Simulation summary

r2SCAN gives a chlorine interstitial (Cl(i)) in AuAl (P21/m) (having pushed one Au off its site, cell with β = 92°) (remark: not checked against measurements; a lower pair with a displaced host atom isn't counted; may depend on the cell's size) a ΔEf relative to the most stable Cl site (Au-rich limit set by E_f = 0 for a native defect) of 1.05 eV, a ΔEf relative to the most stable Cl site (Al-rich limit set by E_f = 0 for a native defect) of 2.01 eV and a formation energy above that of the most favorable Cl site, for chemical potentials at the middle of their allowed range of 1.53 eV.